First-principles data

We ran r²SCAN+rVV10 on strontium metatantalate (Pbcn) and found that its theoretical density is 7.60 g/cm3, its E_hull (compound itself excluded from the hull) is 44 meV atom⁻¹ and its atomization energy per atom is 7.27 eV per atom.
When PbCrO(BO3) (Pnma) is calculated with r²SCAN+U, the theoretical density is 6.49 g/cm3 and the E_hull (compound itself excluded from the hull) is -28 meV atom⁻¹.
When CsYMgTe3 (Cmcm) is calculated with r²SCAN+rVV10, the theoretical density is 4.69 g/cm3, the E_hull (compound itself excluded from the hull) is -10 meV atom⁻¹ and the atomization energy per atom is 3.88 eV per atom.
We ran r2SCAN on CdCoS2 (P3m1) and found that its theoretical density is 4.51 g/cm3, its E_hull (compound itself excluded from the hull) is 76 meV atom⁻¹ and its atomization energy per atom is 3.51 eV per atom.
When Li2NiMn3O8 (R-3m) is calculated with r²SCAN+U, the theoretical density is 4.43 g/cm3.
When Cs2Rb2Al5F19 (P4/mmm) is calculated with r2SCAN, the theoretical density is 3.89 g/cm3, the E_hull (compound itself excluded from the hull) is 44 meV atom⁻¹ and the atomization energy per atom is 4.98 eV per atom.
We ran r²SCAN+rVV10 on RbZnSb (P63/mmc) and found that its theoretical density is 4.59 g/cm3, its E_hull (compound itself excluded from the hull) is -95 meV atom⁻¹ and its atomization energy per atom is 2.26 eV per atom.
When trirutile magnesium bismuthate is calculated with r2SCAN, the theoretical density is 7.81 g/cm3, the E_hull (compound itself excluded from the hull) is 10 meV atom⁻¹ and the atomization energy per atom is 3.98 eV per atom.
We ran r²SCAN+U on Li4CrBr6F (F-43m) and found that its theoretical density is 3.17 g/cm3 and its E_hull (compound itself excluded from the hull) is 63 meV atom⁻¹.
When NaMgI3 (C2/m) is calculated with r2SCAN, the theoretical density is 3.59 g/cm3, the E_hull (compound itself excluded from the hull) is 42 meV atom⁻¹ and the atomization energy per atom is 2.60 eV per atom.
We ran PBE on Tb2ReOs3 (P63/mmc) and found that its theoretical density is 16.22 g/cm3, its E_hull (compound itself excluded from the hull) is -6 meV atom⁻¹ and its density of states at the Fermi level is 1.08 per eV per atom.
When YAg4Si2 (Cmmm) is calculated with r2SCAN, the theoretical density is 7.56 g/cm3, the E_hull (compound itself excluded from the hull) is 25 meV atom⁻¹, the atomization energy per atom is 3.84 eV per atom and the density of states at the Fermi level is 0.29 per eV per atom.
When Ce2Os9B6 (P6/mmm) is calculated with PBE, the theoretical density is 14.23 g/cm3, the E_hull (compound itself excluded from the hull) is 198 meV atom⁻¹, the atomization energy per atom is 7.33 eV per atom and the density of states at the Fermi level is 0.74 per eV per atom.
We ran r²SCAN+rVV10 on CaFeO2Br (C2/m) and found that its theoretical density is 4.09 g/cm3, its E_hull (compound itself excluded from the hull) is -6 meV atom⁻¹ and its atomization energy per atom is 5.11 eV per atom.
When chromium diboride (P63/mmc) (spin-paired calculation) is calculated with r2SCAN, the theoretical density is 5.07 g/cm3, the atomization energy per atom is 5.47 eV per atom and the density of states at the Fermi level is 0.16 per eV per atom. Experiment gives CrB2 (AlB2 type, P6/mmm) a density of 5.16 g/cm³ (X-ray density).
When LiTlSr2O4 (I4/mmm) is calculated with r2SCAN, the theoretical density is 6.16 g/cm3.
We ran r²SCAN+U on Na3Fe3TiO8 (P2/m) and found that its theoretical density is 4.04 g/cm3 and its E_hull (compound itself excluded from the hull) is 27 meV atom⁻¹.
We ran r²SCAN+D4 on antimony sulfochloride (Pm) and found that its theoretical density is 3.68 g/cm3 and its E_hull (compound itself excluded from the hull) is 69 meV atom⁻¹.
We ran r2SCAN on Ba2IrH5 (Pmn21) and found that its theoretical density is 5.95 g/cm3, its E_hull (compound itself excluded from the hull) is 3 meV atom⁻¹ and its atomization energy per atom is 3.53 eV per atom.
When Lu4Zr3O12 (R3) is calculated with r2SCAN, the theoretical density is 8.08 g/cm3, the E_hull (compound itself excluded from the hull) is 18 meV atom⁻¹ and the atomization energy per atom is 7.41 eV per atom.
When ZrNbI4Br (P-1) is calculated with r²SCAN+D4, the theoretical density is 5.47 g/cm3 and the E_hull (compound itself excluded from the hull) is 16 meV atom⁻¹.
We ran PBE on BaLaTi2O6 (Fm-3m) and found that its theoretical density is 6.14 g/cm3, its E_hull (compound itself excluded from the hull) is 9 meV atom⁻¹, its atomization energy per atom is 6.70 eV per atom and its density of states at the Fermi level is 0.28 per eV per atom.
When CoVO4 (I41md) is calculated with r²SCAN+U, the theoretical density is 5.22 g/cm3 and the E_hull (compound itself excluded from the hull) is 76 meV atom⁻¹.
When MoB2O6 (Pmn21) is calculated with r2SCAN, the theoretical density is 3.28 g/cm3 and the atomization energy per atom is 6.20 eV per atom.
We ran r²SCAN+rVV10 on GaTeBr (Pnnm) and found that its theoretical density is 4.98 g/cm3, its E_hull (compound itself excluded from the hull) is -48 meV atom⁻¹ and its atomization energy per atom is 3.01 eV per atom. In the lab, GaTeBr (phase not stated) shows a density of 4.83 g/cm³.
We ran r²SCAN+rVV10 on KNiAsO4 (R-3) and found that its theoretical density is 3.89 g/cm3 and its atomization energy per atom is 4.53 eV per atom.
When TlAgS (Cmme) is calculated with optB86b-vdW, the theoretical density is 7.76 g/cm3.
When SnReF8 (Cmmm) is calculated with r2SCAN, the theoretical density is 5.94 g/cm3 and the atomization energy per atom is 4.16 eV per atom.
We ran PBE on Fe3Rh (Pm-3n) and found that its theoretical density is 8.74 g/cm3, its E_hull (compound itself excluded from the hull) is 48 meV atom⁻¹, its atomization energy per atom is 5.10 eV per atom and its density of states at the Fermi level is 0.55 per eV per atom.
When LuPaRh2 (P21/c) is calculated with r2SCAN, the theoretical density is 12.51 g/cm3, the atomization energy per atom is 6.32 eV per atom and the density of states at the Fermi level is 0.744 per eV per atom.
When MgPd2Pb (Fm-3m) is calculated with r2SCAN, the theoretical density is 10.39 g/cm3, the E_hull (compound itself excluded from the hull) is 38 meV atom⁻¹, the atomization energy per atom is 3.65 eV per atom and the density of states at the Fermi level is 0.40 per eV per atom.
When TiFe4B8 (Imm2) is calculated with r2SCAN, the theoretical density is 5.57 g/cm3, the atomization energy per atom is 5.91 eV per atom and the density of states at the Fermi level is 0.451 per eV per atom.